Calculations on a dilute Pb solute in Ti2GeSi (space group P21/m) with r2SCAN yield a heat of solution of Pb of 2.30 eV, a heat of solution of Pb at saturation of 2.30 eV and a change of volume by one atom of Pb of 11.5 Å³.
With r2SCAN, we obtain for Sc3SnN2 (space group P6_3/mmc, hexagonal) a magnetic moment of 0.00 μB per atom.